{"compound": "Y3BiO3", "space_group": "C2/m", "system": "mobile electrons", "method": "HSE06+SOC", "thermoelectric power (TEP) at room temperature with doping of 1e+18 per cubic centimetre [μV/K]": -684, "thermoelectric power (TEP) at room temperature with doping of 1e+19 per cubic centimetre [μV/K]": -486, "thermoelectric power (TEP) at room temperature with doping of 1e+20 per cubic centimetre [μV/K]": -288, "thermoelectric power (TEP) at room temperature with doping of 1e+21 per cubic centimetre [μV/K]": -97}
{"compound": "stannite copper magnesium tin selenide", "system": "p-type transport", "method": "r2SCAN+SOC", "remark": "The undoped crystal's own electrons and holes change the coefficient by 10 μV/K or more up to 10¹⁸ per cm³ at 300 K, up to 10¹⁹ at 600 K and up to 10²⁰ at 900 K, and the second set's often at heavier doping and lower temperature too. Those values, of which some even have their sign reversed, hang on the gap, and on giving electrons and holes the same relaxation time. r2SCAN usually makes a gap too narrow. HSE06 gives these bands a gap of 0.91 eV", "thermoelectric power (TEP) at room temperature with doping of 1e+18 per cubic centimetre [μV/K]": 453, "thermoelectric power (TEP) at room temperature with doping of 1e+19 per cubic centimetre [μV/K]": 354, "thermoelectric power (TEP) at room temperature with doping of 1e+20 per cubic centimetre [μV/K]": 184, "thermoelectric power (TEP) at room temperature with doping of 1e+21 per cubic centimetre [μV/K]": 73}